[r2SCAN+rVV10] CBi2 in P-3, #147: magnetic moment = 0.00 μ_B/atom
[DFT-r2SCAN] Mo3B in Cmcm, (011) surface: work function Φ = 4.57 eV
[DFT-r2SCAN] YbHgI2 in P-3m1, #164: E_f = -1.27 eV per atom
[DFT-HSE06] ZnV2OTe2 in I-4m2, #119: theoretical Eg^dir = 0.71 eV
[DFT-r2SCAN] CoSbTe in Pmn2_1, #31: incompressibility = 100 GPa
[DFT-r2SCAN] Ag3ZnO2 in P-4m2, #115: magnetic moment = 0.00 μ_B/atom
[r2SCAN+U] ZrVO3 in R3c, #161: largest site-resolved magnetic moment = 2.12 μB, μ_0M_s = 0.00 T, min(E_non-FM) − EFM = -51 meV per magnetic atom
[DFT-r2SCAN] K3OsNb2O6(BO3)2 in Pmm2, #25: theoretical Eg = 0.89 eV
[DFT-r2SCAN] WRe3 in P4_2/mmc, #131, (211) facet: surface formation energy = 3.35 J m⁻²
[r2SCAN+rVV10] V3AlBi in P2_1/m, #11: magnetic moment = 0.00 μ_B/atom
[r2SCAN+rVV10] IrWSe5 in P21 (remark: the magnetic order is undecided): largest site-resolved magnetic moment = 0.25 μB, μ_0M_s = 0.01 T, modulus of the electron spin polarization P(EF) = 47 %, min(E_non-FM) − EFM = 0.0 meV per magnetic atom
[DFT-r2SCAN] Mn3Pd4In in Pmma, #51, (012) facet: work function Φ = 4.51 eV
[DFT-r2SCAN] HfMnZn2 in R-3m, #166: ρ_calc = 9.62 g/cc, energy relative to competing phases = -2 meV atom⁻¹, E_coh = 3.36 eV per atom, electronic DOS g(EF) = 0.46 per eV per atom
[r2SCAN+U] Ca4Ru3VO14 in C2, #5: magnetic moment = 0.00 μ_B/atom
[DFT-r2SCAN] MnCoP2 in Pmc2_1, #26: E_f = -0.53 eV per atom
[r2SCAN+rVV10] InAlSe2S in P3m1, #156: theoretical Eg^dir = 1.97 eV
[HSE06+D3] Y2FeS5 in P2_1/c, #14: theoretical Eg^dir = 1.58 eV, ρ_calc = 4.19 g/cc
[DFT-r2SCAN] Rb2K3Ag4TbCu4F32 in P4, #75, (121) facet (remark: may be polar): surface formation energy = 0.40 J m⁻²
[HSEsol] CuMgMnGaO4 in I-4: theoretical Eg = 1.17 eV
[the learned potential PET-MAD, at its own relaxed structure and not DFT's] Ir2B in Imm2, #44: equilibrium volume predicted by a machine-learned interatomic potential = 12.48 A^3/atom, formation energy ΔEf with structures relaxed and evaluated by a machine-learned interatomic potential = -0.166 eV per atom, ML-potential decomposition energy (negative if stable, all structures relaxed with the same potential) = 70 meV atom⁻¹
[DFT-HSE06] bobierrite (Mg3(PO4)2·8H2O): theoretical Eg^dir = 6.98 eV
[DFT-r2SCAN] KLaNiN2 in Pnma, #62: largest site-resolved magnetic moment = 1.06 μB, μ_0M_s = 0.00 T, min(E_non-FM) − EFM = -39 meV per magnetic atom
[r2SCAN+rVV10] PtSb2S4 in P4/ncc: mean atomic volume = 24.4 A^3/atom
[DFT-r2SCAN] Cr2InC in P6_3/mmc, #194: shear modulus = 84 GPa, Young's modulus of elasticity = 204 GPa
[DFT-r2SCAN] ordered Cd0.4Zn0.6O in Cmc2_1, #36: E_f = -1.46 eV per atom
[DFT-r2SCAN] KNa2Sc2TiSe6 in P31m, #157: mean atomic volume = 23.4 A^3/atom
[DFT-r2SCAN] Ti4N5 in I4/m, (100) surface: work function Φ = 4.30 eV
[DFT-HSE06] Cs2TlMnBr3Cl3 in I4/mmm, #139: mean atomic volume = 34.2 A^3/atom
[DFT-r2SCAN] LiBe3O(BO3)(CO3) in P1, #1: mean atomic volume = 8.8 A^3/atom
[r2SCAN+rVV10] Ge3S5 in R-3m, #166: mean atomic volume = 19.5 A^3/atom
[DFT-r2SCAN] PdGaAl in R-3m, #166, (02-21) facet: surface formation energy = 1.12 J m⁻²
[DFT-r2SCAN] FeGa2Ge in P2_1/c, #14: theoretical Eg = 0.00 eV